Simulation summary

SrMgAg$_{2}$Zn$_{2}$ (P-3m1)
functional: r²SCAN+SOC
calculated E$_{gap}$: 0.00 eV

Rb$_{2}$Ca$_{2}$SbBi (P4mm), +1.5% uniaxial strain parallel to [100]
functional: GGA-PBEsol
frequency of the lowest Γ-point optical mode (negative values denote imaginary frequencies): 41.77 1/cm